Within HLE17, rhombohedral MgSn₂Pb₂Te₅ [R3m] is found to have a directionally averaged hole effective mass (harmonic mean) of 0.192 mₑ.

rhombohedral P₂Te₂S [R3̄m] was studied in vdW-DF-cx, where its directionally averaged hole effective mass (harmonic mean) equals 0.259 mₑ.

BaCd2O3 [Immm] was studied in DFT (PBEsol) (remark: doubtful), where its directionally averaged hole effective mass (harmonic mean) equals 0.847 mₑ.

ThSe2Cl2 [C2/m] was studied in rVV10 (remark: doubtful), where its directionally averaged hole effective mass (harmonic mean) equals 1.008 mₑ.

Within r2SCAN+D3(BJ), Nb2S5 [C2/c] is found to have a directionally averaged hole effective mass (harmonic mean) of 0.402 mₑ.

Within DFT (r2SCAN), cubic LuSeCl [F4̄3m] is found to have a directionally averaged hole effective mass (harmonic mean) of 0.624 mₑ and a median energy of optical transitions of 6.466 eV.

tetragonal BaSiN₂ [I4̄2d] was studied in MS0, where its directionally averaged hole effective mass (harmonic mean) equals 0.746 mₑ.

Within SG4, MgHgS2 [R-3m] is found to have a directionally averaged hole effective mass (harmonic mean) of 0.960 mₑ, a single-crystal elastic constant C11 of 54.01 GPa, a single-crystal elastic constant C12 of 26.80 GPa, a single-crystal elastic constant C13 of 33.11 GPa and a single-crystal elastic constant C33 of 198.3 GPa.